PtIr2Ge4 (space group R-3m, rhombohedral) by hybrid DFT (HSE06) -> theoretical band-gap energy 0.0 eV
AuSbAs (space group P213, cubic), under 4 GPa pressure by N12 -> V/N 21 Å³/atom
CrPd2Ag (space group P4/mmm, tetragonal), under 8 GPa pressure by DFT (PBEsol) (remark: doubtful: differences from other cells or methods may come from unequal k-meshes, smearings or other settings) -> magnetocrystalline anisotropy energy (positive for an easy axis) -0.002 meV atom⁻¹, magnetocrystalline anisotropy constant K (K > 0 for an easy axis) -0.024 MJ/m³
Fe3Al (space group Fm-3m), +2% biaxial strain in the (111) plane, other dimensions held by DFT (r2SCAN) -> mean density of states in a window of roughly ±0.2 eV centred on EF 0.877 states/eV per atom, mean Fermi velocity ⟨vF⟩ 3.094 10⁵ m/s, spin polarization near the Fermi level -62.44 %, maximum local spin moment 2.735 Bohr magnetons [experiment: unstrained Fe3Al (DO3, Fm-3m): ordered moment = 2.16 μB (for Fe, 298 K, Fe_II site (8 Fe neighbours), spin moment, neutron diffraction)]
SrMnPb (space group P4/nmm, tetragonal) by hybrid DFT (HSE06) (remark: not the ground state) -> mean density of states in a window of roughly ±0.2 eV centred on EF 0.226 states/eV per atom, spin polarization near the Fermi level -49.18 %, maximum local spin moment 4.563 Bohr magnetons
Mg2Hg4Se4TeS (space group Cm, monoclinic) by PET-OMat-S (machine-learned potential) -> lowest optical phonon frequency at Γ (imaginary shown as negative) 22.51 1/cm
MnAlB (space group Cmmm, orthorhombic) by RPA@PBEsol (remark: doubtful: it includes the strain energy of another functional's geometry) -> ΔHf -0.3 eV per atom
Mg2SnS4 (space group P-3m1, trigonal) by DFT (r2SCAN) -> crystallographic density Dx 3.217 g/cm3, average distance from each atom to its closest neighbor 2.435 Å, length of lattice vector a 7.501 Å, cell length c 6.261 Å, average Sn-site bond length (4 nearest neighbors) 2.397 Å [experiment: Mg2SnS4 (orthorhombic, Pnma): density = 3.237 g/cm³ (single crystal, calculated from X-ray cell)]
Ta3Mo5 (space group Imm2, orthorhombic), under 2 GPa pressure by vdW-DF2 -> mean density of states in a window of roughly ±0.2 eV centred on EF 0.495 states/eV per atom
MnIr8 (space group I4/mmm, tetragonal) by TPSS -> mean density of states in a window of roughly ±0.2 eV centred on EF 0.855 states/eV per atom, spin polarization near the Fermi level 1.34 %, maximum local spin moment 3.002 Bohr magnetons
Ag2SnSbTe4 (space group P2/m, monoclinic) by DFT (r2SCAN) -> mean density of states in a window of roughly ±0.2 eV centred on EF 0.238 states/eV per atom
In2AlPN4 (space group Pm, monoclinic) by PET-MAD-S 1.6 (machine-learned potential) -> ΔHf -0.5 eV per atom
Hg2SiSe4 (space group I-42m) by MACE-MPA-0 (machine-learned potential) (remark: without LO-TO splitting) -> highest phonon wavenumber at q = 0 (without LO–TO splitting) 387 1/cm
Pd3CoPtNi5 (space group Pm, monoclinic) by BEEF-vdW -> magnetic moment 0.6 μB per atom
W4Cr9 (space group R-3m, rhombohedral), (0001) plane strained biaxially by -2.4% by rVV10 -> mean density of states in a window of roughly ±0.4 eV centred on EF 1.099 states/eV per atom
C4H9Cl2F3O3PSeSb (space group P21/c, monoclinic) by vdW-DF-cx (remark: doubtful) -> average electron effective mass 2.41 m_e
BeHg3SeTe3 (space group Amm2, orthorhombic) by hybrid DFT (HSE06) -> theoretical band-gap energy 0.5 eV
chalcopyrite ZnSnP2 (space group I-42d, tetragonal), (110) plane strained biaxially by +1% by PBE0 -> theoretical band-gap energy 2.2 eV [experiment: unstrained ZnSnP2 (chalcopyrite, I-42d): band gap = 1.66 eV (at Γ)]
Sc2O3 (space group Pbcn, orthorhombic), same cell size and shape as In2O3 by DFT (PBEsol) -> average electron effective mass 1.58 m_e
CaCuAs (space group P63/mmc, hexagonal) by vdW-DF2 -> theoretical band-gap energy 0.0 eV
TiRhCoTl (space group I-4m2, tetragonal), same cell size and shape as TiRhCoCd by DFT-LDA -> magnetic moment 0.2 μB per atom
BaVAsO6 (space group P-31m, trigonal) by hybrid DFT (HSE06) -> ΔHf -2.2 eV per atom
L10 NiPt (space group P4/mmm), +1.2% biaxial strain in the (100) plane by PBEsol+DMFT -> largest long-lived d-shell local moment in the paramagnetic state 0.330 Bohr magnetons, largest instantaneous d-shell magnetic moment 1.066 Bohr magnetons, quasiparticle mass renormalization 1.639
HfZr7C4As (space group R3m, rhombohedral) by DFT (PBEsol) -> ΔHf -0.8 eV per atom
MoH3F3 (space group R3m) by rMS-RPBEl (remark: doubtful) -> average electron effective mass 2.53 m_e
Ti2Ge3 (space group C2/m) by DFT (r2SCAN) -> mean density of states in a window of roughly ±0.2 eV centred on EF 0.402 states/eV per atom
CsPtO6I (space group P312) by DFT (PBEsol) -> C44 12.31 GPa, νH 0.317, aggregate compressional wave velocity VP 3.894 km/s, transverse wave speed cT in a polycrystalline solid 2.016 km/s, Debye characteristic temperature from elastic data 258.2 K
YRh2P2 (space group P4/nmm), +2% uniaxial strain along [001], other dimensions held by DFT (r2SCAN) (remark: doubtful) -> energy difference ΔE with respect to the unstrained lattice 4.934 meV atom⁻¹
Li2MoS4 (space group I-42m, tetragonal) by DFT (r2SCAN) -> theoretical band-gap energy 1.5 eV
SrAg2Te2 (space group C2/c, monoclinic) by DFT (PBEsol) -> ΔHf -0.6 eV per atom
Rh5Co (space group P-3m1), -0.5% biaxial strain in the (0001) plane by DFT (PBEsol) -> perpendicular strain ε⊥ along the (0001) normal 0.268 %
KCaTa2O6 (space group Cmmm, orthorhombic) by SevenNet-0 (machine-learned potential) -> bulk modulus B 163 GPa